Computed values

We ran r²SCAN on LaMgGeF in P4/nmm and found that its electric field gradient Vzz at La is 7.70 ×10²¹ V/m², its ηQ(La) is 0.00, its absolute value of eQV_zz/h at the lanthanum nucleus is 38.4 MHz, its highest ν_NQR(La) is 8.22 MHz, its electric field gradient Vzz at Mg is -0.23 ×10²¹ V/m² and its ηQ(Mg) is 0.00.
When BaPdTe in P63/mmc is calculated with r2SCAN+rVV10, the electric field gradient Vzz at Ba is -2.01 ×10²¹ V/m², the ηQ(Ba) is 0.00, the absolute value of eQV_zz/h at the barium nucleus is 11.5 MHz, the highest ν_NQR(Ba) is 5.73 MHz, the electric field gradient Vzz at Te is -18.3 ×10²¹ V/m² and the ηQ(Te) is 0.00.